Calculated properties

Formula; Symmetry; Method; Result
As1 In1 Te3; R3m; HSEsol; theoretical band-gap energy 0.38 eV
barium yttrium ruthenium oxide (Ba3YRuO6); R-3c; r2SCAN; formation energy -2.74 eV/atom
cesium aluminum selenide (CsAlSe2); C2/c; DD-r²SCANH with spin-orbit coupling; lowest direct band-to-band transition energy minus band gap in DD-r2SCANH 0.02 eV
Co1 Ge1 Ni1 Sb1 Zr2(100) surface; P21/m; r2SCAN; electron work function 3.12 eV
sodium magnesium aluminum arsenide (Na4MgAlAs3); P21/c; r2SCAN; net spin moment 0.00 Bohr magnetons per atom
HfTiTaNbCN3; Pmmm; r2SCAN; "theoretical density 10.64 g/cc; cohesive energy Ec 7.28 eV/atom; electronic density of states at the Fermi level N(EF) 0.40 per eV per atom"
HfTa7SbTeO25; Amm2; G₀W₀@r²SCAN; "onset energy of fast electron-initiated impact ionization (G0W0) 10.7 eV; G0W0 onset energy for rapid impact ionization by hot holes 6.7 eV; electron lifetime τ(Ec + 15 eV) from G_0W_0 2.34 fs; theoretical Eg (G0W0, as used in the ionization rates) 1.56 eV"
Ge2 Mo1 N4; P63/mmc; r2SCAN; bulk modulus B 100 GPa